Calculated properties

gas-phase ion-pair formation e⁻ + Ti(NMe2)2(OH)2 → Ti(NMe2)(OH)2⁻ + NMe2⁺ (rearranged) + e⁻ | r²SCAN-D4//ωB97X-D3(BJ) (remark: not checked against measurements; a ground state's spin is unsure) | thermodynamic threshold (T = 0 K): 9.05 eV
gas-phase dissociative ionization e⁻ + WCl5(OSiMe3) → WCl4(OSiMe3) + Cl⁺ + 2 e⁻ | PBE0-D3(BJ)//ωB97X-D3(BJ) (remark: not checked against measurements) | thermodynamic threshold (T = 0 K): 15.25 eV
ionizing collision of an electron with a free WOF₄(AsH₃) molecule producing WOF₃(AsH₃) + F⁺ + 2e | CCSD(T)//ωB97X-D3(BJ) (remark: not checked against measurements; some of this molecule's thresholds have a large triples correction) | thermodynamic threshold (T = 0 K): 22.45 eV
gas-phase dissociative electron attachment e⁻ + AlMe2(hmds) → AlMe(hmds) + CH3⁻, hmds: bis(trimethylsilyl)amido | ωB97M-V//ωB97X-D3(BJ) (remark: not checked against measurements) | thermodynamic threshold (T = 0 K): 3.66 eV
gas-phase dissociative ionization e⁻ + Te(NEtMe)2 → Te(NEtMe) + NEtMe⁺ (rearranged) + 2 e⁻ | CCSD(T)//ωB97X-D3(BJ) (remark: not checked against measurements) | thermodynamic threshold (T = 0 K): 7.05 eV
gas-phase dissociative electron attachment e⁻ + In(OH)(Me-amd)2 → In(Me-amd)2⁻ + OH, Me-amd: N,N'-dimethylacetamidinato | ωB97M-V//ωB97X-D3(BJ) (remark: not checked against measurements) | thermodynamic threshold (T = 0 K): 2.53 eV
gas-phase ion-pair formation e⁻ + Sn(vinyl)3 → Sn(vinyl)2⁺ + C2H3⁻ + e⁻ | CCSD(T)//ωB97X-D3(BJ) (remark: not checked against measurements) | thermodynamic threshold (T = 0 K): 9.04 eV
gas-phase ion-pair formation e⁻ + Te(OH)(OtBu) → Te(OH)⁻ + OtBu⁺ (rearranged) + e⁻ | r²SCAN-D4//ωB97X-D3(BJ) (remark: not checked against measurements) | thermodynamic threshold (T = 0 K): 6.51 eV
electron-impact ion-pair formation from gas-phase C₂F₅CH₂OH producing C₂F₅⁻ and CH₂OH⁺, parent molecule: 2,2,3,3,3-pentafluoro-1-propanol | CCSD(T)//ωB97X-D3(BJ) (remark: not checked against measurements) | thermodynamic threshold (T = 0 K): 9.58 eV
gas-phase dissociative ionization e⁻ + ScCl3(NHMe2) → ScCl3⁺ + HNMe2 + 2 e⁻ | CCSD(T)//ωB97X-D3(BJ) (remark: not checked against measurements) | thermodynamic threshold (T = 0 K): 13.02 eV
the gas-phase dissociative electron attachment e⁻ + Si(OMe)3(dmae) → Si(OMe)2(dmae) + OCH3⁻, dmae: 2-dimethylaminoethoxo | B2GP-PLYP-D3(BJ)//ωB97X-D3(BJ) (remark: not checked against measurements) | thermodynamic threshold (T = 0 K): 3.65 eV
gas-phase ion-pair formation e⁻ + V(SiMe3)Cl3 → V(SiMe3)Cl2⁺ (rearranged) + Cl⁻ + e⁻ | ωB97M-V//ωB97X-D3(BJ) (remark: not checked against measurements) | thermodynamic threshold (T = 0 K): 6.19 eV
the gas-phase dissociative electron attachment e⁻ + VCp(OH) → V(OH) + Cp⁻ | ωB97M-V//ωB97X-D3(BJ) (remark: not checked against measurements) | thermodynamic threshold (T = 0 K): 2.80 eV
gas-phase dissociative ionization e⁻ + Cr(C2Me2)(CO)4 → Cr(CO)4 + MeC≡CMe⁺ + 2 e⁻, C2Me2: 2-butyne | PBE0-D3(BJ)//ωB97X-D3(BJ) (remark: not checked against measurements) | thermodynamic threshold (T = 0 K): 11.24 eV
the gas-phase dissociative electron attachment e⁻ + SbH2(NiPr2) → SbH(NiPr2) + H⁻ | ωB97M-V//ωB97X-D3(BJ) (remark: not checked against measurements) | thermodynamic threshold (T = 0 K): 1.83 eV
the gas-phase dissociative electron attachment e⁻ + Ti(tBu)(OMe)3 → Ti(tBu)(OMe)2 + OCH3⁻ | ωB97M-V//ωB97X-D3(BJ) (remark: not checked against measurements) | thermodynamic threshold (T = 0 K): 2.88 eV
gas-phase dissociative ionization e⁻ + Ni(vtms)(CO)3 → Ni(CO)3 + SiMe3(vinyl)⁺ + 2 e⁻, vtms: vinyltrimethylsilane | ωB97M-V//ωB97X-D3(BJ) (remark: not checked against measurements; the double hybrid and the other functionals disagree) | thermodynamic threshold (T = 0 K): 9.84 eV
the gas-phase dissociative ionization e⁻ + ZrCl2(OiPr) → ZrCl(OiPr)⁺ + Cl + 2 e⁻ | CCSD(T)//ωB97X-D3(BJ) (remark: not checked against measurements) | thermodynamic threshold (T = 0 K): 11.73 eV
the gas-phase dissociative electron attachment e⁻ + MnH(CO)4 → Mn(CO)4 + H⁻ | CCSD(T)//ωB97X-D3(BJ) (remark: not checked against measurements; some of this molecule's thresholds have a large triples correction; a ground state's spin is unsure) | thermodynamic threshold (T = 0 K): 2.27 eV
gas-phase ion-pair formation e⁻ + HfCl2(NMe2) → HfCl2⁻ + NMe2⁺ (rearranged) + e⁻ | ωB97M-V//ωB97X-D3(BJ) (remark: not checked against measurements) | thermodynamic threshold (T = 0 K): 8.44 eV
the gas-phase ion-pair formation e⁻ + Cu(nacnac)(SMe2) → Cu(SMe2)⁻ (as loosely held pieces) + nacnac⁺ (rearranged) + e⁻, nacnac: N,N'-dimethyl-2,4-pentanediiminato | ωB97M-V//ωB97X-D3(BJ) (remark: not checked against measurements; a ground state's spin is unsure) | thermodynamic threshold (T = 0 K): 7.50 eV
gas-phase dissociative electron attachment e⁻ + VO(OEt)3 → VO(OEt)2⁻ + OEt | PBE0-D3(BJ)//ωB97X-D3(BJ) (remark: not checked against measurements; a structure keeps a stray imaginary mode) | thermodynamic threshold (T = 0 K): 2.22 eV
gas-phase dissociative electron attachment e⁻ + RhCp(CO)(NCMe) → Rh(CO)(NCMe)⁻ (rearranged) + Cp, NCMe: acetonitrile | r²SCAN-D4//ωB97X-D3(BJ) (remark: not checked against measurements) | thermodynamic threshold (T = 0 K): 1.10 eV
gas-phase dissociative ionization e⁻ + Se(NHMe)(NEtMe) → Se(NEtMe)⁺ + NHMe + 2 e⁻ | PBE0-D3(BJ)//ωB97X-D3(BJ) (remark: not checked against measurements) | thermodynamic threshold (T = 0 K): 9.56 eV